Calculated properties

formula & space group & case & theory & remark & result \\
\hline
trigonal Cu$_3$Ni$_2$W$_2$S$_{11}$ & P3 & - & r2SCAN+rVV10 & - & total magnetic moment per atom 0.00 μB/atom \\
orthorhombic HfAl$_3$Si & Immm & - & r²SCAN & - & E$_f$ -0.28 eV atom⁻¹ \\
NiCuAg3 & P-3 & - & r²SCAN & the magnetic order is undecided & maximum local moment m$_{max}$ 0.83 Bohr magnetons; magnetization 0.11 T; spin polarization ratio at the Fermi energy (absolute value) 37 %; magnetic energy difference ΔE = E$_{other}$ − E$_{FM}$ (lowest-energy other order) 0.0 meV per magnetic atom \\
rhombohedral LiBiSe$_2$ & R-3m & - & r2SCAN+rVV10 & - & density ρ 6.51 g/cm3; energy above the convex hull of competing phases -21 meV per atom; E$_{coh}$ 3.22 eV atom⁻¹ \\
PNTe & Cmcm & - & r2SCAN+rVV10 & - & total magnetic moment per atom 0.00 μB/atom \\
tetragonal Li$_2$Nb$_3$O$_3$ & I4/mmm & - & r²SCAN & - & maximum local moment m$_{max}$ 0.30 Bohr magnetons; magnetization 0.00 T; spin polarization ratio at the Fermi energy (absolute value) 0.00 %; magnetic energy difference ΔE = E$_{other}$ − E$_{FM}$ (lowest-energy other order) -5 meV per magnetic atom \\
trigonal K$_3$Ni$_4$Ta$_3$O$_{17}$ & P3m1 & - & r²SCAN & - & E$_f$ -1.95 eV atom⁻¹ \\
orthorhombic La$_2$MgGeO$_6$ & Fdd2 & (001) surface & r²SCAN & - & surface energy γ 1.36 J/m^2 \\
orthorhombic Al$_3$NbO$_6$ & Cmcm & - & r²SCAN & - & volume per atom 9.9 Å3/atom \\
CoNi5Si3 & P21/m & - & r²SCAN & - & incompressibility 221 GPa \\
triclinic HfFeCu$_2$ & P1 & - & r²SCAN & - & theoretical band-gap energy 0.00 eV \\
CuIr2O5 & Pmma & - & r²SCAN & - & E$_f$ -0.86 eV atom⁻¹ \\
cubic Rh$_3$B$_7$O$_{13}$Br & F-43c & - & r²SCAN & - & total magnetic moment per atom 0.00 μB/atom \\
monoclinic Zn$_2$CrS$_4$ & C2/m & - & r2SCAN+rVV10 & - & maximum local moment m$_{max}$ 2.78 Bohr magnetons; magnetization 0.00 T; magnetic energy difference ΔE = E$_{other}$ − E$_{FM}$ (lowest-energy other order) -10 meV per magnetic atom \\
rhombohedral SrNi$_4$O$_8$ & R-3m & - & HSE06 & - & maximum local moment m$_{max}$ 1.70 Bohr magnetons; magnetization 0.00 T; magnetic energy difference ΔE = E$_{other}$ − E$_{FM}$ (lowest-energy other order) -3 meV per magnetic atom \\
monoclinic CuPd$_2$F$_6$ & C2/m & - & r²SCAN & - & density ρ 5.60 g/cm3; energy above the convex hull of competing phases 114 meV per atom; E$_{coh}$ 3.37 eV atom⁻¹ \\